Crystal	Case	Method	Remark	Result
rock salt MgO	lithium–lithium defect pair ($\mathrm{Li_{Mg}}$–$\mathrm{Li_{Mg}}$), lowest-energy structure taken separately for each charge	HSE06	the supercell may bias an open shell's anisotropy; not checked against measurements	minimum dE_f/dε over defect orientations for biaxial tensile strain in the (001) plane, charge state 0 -43 meV/%; biaxial strain coefficient of the defect formation energy ((001) plane, tensile positive), highest value over all orientations, charge state 0 -3 meV/%; lowest slope of formation energy vs. tensile strain among defect orientations, uniaxial stress along [110], charge 0 -74 meV/%; dE_f/dε for uniaxial stress ∥ [110] (ε > 0 in tension, q = 0, max. over orientations) 33 meV/%
a shorted capacitor of polar (Pca21) Hf0.5Zr0.5O2 (001) between Ti-ended TiN(111) electrodes	8 cation planes thick, ordered alloy, rock-salt TiN strained to fit the film, abrupt single-domain model, polarization counted from cubic fluorite, polarized from bottom to top, with one added H atom between cation planes 6 and 7 from the bottom, one per 79 Å², neutral cell	r2SCAN+rVV10	not checked against measurements; the film became distorted at an interface	d$_{NN}$(H–Zr) for the added H, after relaxation 2.05 angstrom; d$_{NN}$(H–O) for the added H, after relaxation 2.20 angstrom; d$_{NN}$(H–Hf) for the added H, after relaxation 2.02 angstrom